fluorinated rutile SnO2 (110) facet with 9.3 × 10¹⁴ F atoms/cm², ligand transfer F* + AlCl(CH3)2 → Cl* + AlF(CH3)2, which hands Cl to a top Sn atom (originally bonded to 5 O and 1 F), periodic surface cell, 1.29 nm² in area / r2SCAN+rVV10 (remark: a structure isn't fully relaxed; its electronic state is in doubt; other bonds change too; sensitive to the slab's thickness; the saddle covers only part of the step) / r(Cl-Sn) at the TS, bond formed: 2.58 Å / r(Al-F) at the TS, bond formed: 1.74 Å / interatomic Al-Cl distance in the activated complex (bond cleaved by the reaction): 2.31 Å / interatomic F-Sn distance in the activated complex (bond cleaved by the reaction): 2.43 Å / minimum possible magnitude of the TS imaginary frequency: 63 cm^-1